Calculated properties

Within rev-vdW-DF2 with HSE06 band edges, substitutional Ba on the Sr site (BaSr) in Aurivillius-phase SrBi2Ta2O9 (Cmc2_1) (each chemical potential set to the energy per atom of the pure element) (remark: not checked against measurements) is found to have a formation energy with Fermi level in mid gap of 0.42 eV and a most stable charge with Fermi level in mid gap of 0.00 e.
Within HSE, substitutional Pd on the Al site (PdAl) in ordered AlSb0.125As0.875 (F-43m) (ordered alloy, 16e site, 3 As + 1 Sb neighbours at a mean 2.49 Å, pure elements as reservoirs) (remark: a lower state may be missing; a hybrid suits this metal reservoir poorly; not checked against measurements) is found to have a formation energy with Fermi level in mid gap of 1.97 eV, a most stable charge with Fermi level in mid gap of 0.00 e, a formation energy with Fermi level at valence band top (charge 0) of 1.97 eV and a formation energy with Fermi level at valence band top (charge -1) of 2.87 eV.